Computed values

compound  space group  case  functional  adsorption energy of CO by HSE06+D4 [eV]
pseudobrookite-type Al$_{2}$TiO$_{5}$(110)  -  slab: large  the study of adsorption in HSE06+D4 (starting from r2SCAN's structures)  -0.62
NaLaS$_{2}$(100)  I4$_{1}$/amd  -  the study of adsorption in HSE06+D4 (starting from r2SCAN+rVV10's structures)  -0.38
delafossite CuAlO$_{2}$(01$\bar{1}$2)  R$\bar{3}$m  -  the study of adsorption in HSE06+D4 (starting from r2SCAN's structures)  -0.44
ordered Hg$_{0.5}$Zn$_{0.5}$Se(112)  P$\bar{4}$m2  -  the study of adsorption in HSE06+D4 (starting from r2SCAN+rVV10's structures)  -0.35
B19 MoRh(001)  Pmma  -  the study of adsorption in HSE06+D4 (starting from r2SCAN's structures)  -1.87
Rb$_{2}$Mo$_{3}$O$_{10}$(110)  C2/c  -  the study of adsorption in HSE06+D4 (starting from r2SCAN's structures)  -0.20
BaAg$_{3}$Te$_{3}$(10$\bar{1}$0)  P6$_{3}$/m  slab: large  the study of adsorption in HSE06+D4 (starting from r2SCAN's structures)  -0.79
B2 RuAl  Pm-3m  (110) surface  the study of adsorption in HSE06+D4 (starting from r2SCAN's structures)  -2.583
CsP5  Pmc21  (010) surface  the study of adsorption in HSE06+D4 (starting from r2SCAN+rVV10's structures)  -0.20
Sn$_{3}$Se$_{4}$(0001)  R$\bar{3}$m  -  the study of adsorption in HSE06+D4 (starting from r2SCAN's structures)  -0.10
chalcopyrite LiGaTe$_{2}$(110)  -  -  the study of adsorption in HSE06+D4 (starting from r2SCAN+rVV10's structures)  -0.39
CsY$_{3}$Cu$_{2}$Te$_{6}$(20$\bar{1}$)  C2/m  -  the study of adsorption in HSE06+D4 (starting from r2SCAN's structures)  -0.58
Sn$_{6}$SiO$_{8}$(110)  F$\bar{4}$3m  -  the study of adsorption in HSE06+D4 (starting from r2SCAN's structures)  -0.20
Zr$_{2}$MoPd(001)  P4/mmm  -  the study of adsorption in HSE06+D4 (starting from r2SCAN's structures)  -3.43
MgBe$_{2}$P$_{2}$(0001)  P$\bar{3}$m1  -  the study of adsorption in HSE06+D4 (starting from r2SCAN+rVV10's structures)  -0.97
AgPbCuTe$_{3}$(001)  P2$_{1}$/m  -  the study of adsorption in HSE06+D4 (starting from r2SCAN+rVV10's structures)  -0.21